HSE06 run on tetragonal MoW2Ta2 (I4mm), +2% [100] uniaxial strain finished: density of states within about 0.2 eV of the Fermi energy = 0.456 states/eV per atom, strain-induced change in total energy = 7.139 meV/atom, σ_uniaxial (tensile > 0) = 6.312 GPa
r2SCAN run on Y3AuAl3Si2 (P-62m) finished: density of states within about 0.2 eV of the Fermi energy = 0.479 states/eV per atom
PBEsol run on orthorhombic BiSnHgP (I212121) (remark: doubtful: the average over energy may be far from the value at the Fermi level itself, and can even change the other way) finished: density of states within about 0.2 eV of the Fermi energy = 0.200 states/eV per atom
PBEsol run on tetragonal W2B (tungsten hemiboride) (I4/mcm), +0.75% biaxial strain parallel to (110) finished: density of states within about 0.2 eV of the Fermi energy = 0.570 states/eV per atom, strain-induced change in total energy = 2.592 meV/atom, mean in-plane stress (negative in compression) = 4.558 GPa
LDA run on NbW5Ta2 (I4/mmm), on the lattice of NbW5Mo2 finished: density of states within about 0.2 eV of the Fermi energy = 0.439 states/eV per atom
r²SCAN+SOC run on tetragonal ZrTiGe (I4/mmm) finished: density of states within about 0.2 eV of the Fermi energy = 0.648 states/eV per atom
revTPSS run on tetragonal Fe2LaC2 (I4/mmm), +1.5% biaxial strain parallel to (001) finished: density of states within about 0.2 eV of the Fermi energy = 0.662 states/eV per atom
AM05 run on rhombohedral In2Hf2N (R-3m) finished: density of states within about 0.2 eV of the Fermi energy = 0.372 states/eV per atom
HSE06 run on tetragonal SnNiPd (P42/mmc) finished: density of states within about 0.2 eV of the Fermi energy = 0.339 states/eV per atom
PBEsol run on MoPt2-type Pt2W, -2.25% [100] uniaxial strain finished: density of states within about 0.2 eV of the Fermi energy = 0.538 states/eV per atom, avg. Fermi velocity v_F = 5.908 10⁵ m/s, σ_uniaxial (tensile > 0) = -11.01 GPa
LDA run on hexagonal ZrMg3 (P-6m2) finished: density of states within about 0.2 eV of the Fermi energy = 0.533 states/eV per atom, avg. Fermi velocity v_F = 4.773 10⁵ m/s
optB86b-vdW run on tetragonal AlZnTa (P4/nmm), constrained to the TaAuAl lattice finished: density of states within about 0.2 eV of the Fermi energy = 0.491 states/eV per atom
r2SCAN run on tetragonal Ni2NbSi3 (P-4m2) finished: density of states within about 0.2 eV of the Fermi energy = 0.479 states/eV per atom
r2SCAN run on YVB4 (P6/mmm) finished: density of states within about 0.2 eV of the Fermi energy = 0.205 states/eV per atom, G_VRH = 221.8 GPa, E_VRH = 497.1 GPa, elastic constant C11 = 544.6 GPa, elastic constant C12 = 37.35 GPa, elastic constant C13 = 96.05 GPa
revTPSS run on monoclinic Pb2Ge3 (C2/m), constrained to the Sn2Ge3 lattice finished: density of states within about 0.2 eV of the Fermi energy = 0.132 states/eV per atom
PBEsol run on hexagonal Ga3NiRh2Zr3 (P-62m) finished: density of states within about 0.2 eV of the Fermi energy = 0.540 states/eV per atom, G_VRH = 69.44 GPa, E_VRH = 182.5 GPa, elastic constant C11 = 256.6 GPa, elastic constant C12 = 106.2 GPa, elastic constant C13 = 136.8 GPa